Simulation summary

transition-state theory on r2SCAN+rVV10 (no better than guessing on published processes) gives the initial uptake of RuO4 after the inhibitor butanal (100 Pa; a full layer wherever it stays) on clean Ru(0001) vs. SiOCH modelled as methylated a-SiO2 with 2.8 Si-CH3/nm² and 1.4 OH/nm² (precursor pressure at the surface 10 Pa) (remark: this method missed its lab check on sticking probabilities; first steps on ideal surfaces, not a film's selectivity; one patch of a glass that a learned potential made; the slab may have a lower form; this approach missed its lab check on selectivity; uptake on SiOCH may be too low) a log10 of the uptake rate on Ru(0001) over that on SiOCH (150 °C) of 13.2, a log10 of the uptake rate on Ru(0001) over that on SiOCH (250 °C) of 11.4 and a log10 of the uptake rate on Ru(0001) over that on SiOCH (350 °C) of 10.1.